When N<sub>As</sub>-Sn<sub>Ga</sub> in GaAs (gallium arsenide) (charge 0, spin 1/2, about C3v symmetry, nucleus: As with 4 Ga at 2.46 Å, 8.27 Å from the atom with the most spin, mean of 3 alike) is calculated with DD-PBE0 on HSE06 geometries (remark: a mean over unlike nuclei or directions), the C<sub>Q</sub>(⁷⁵As) is 4.17 MHz and the N↑ − N↓ in the atom's Voronoi cell is 0.017 electrons.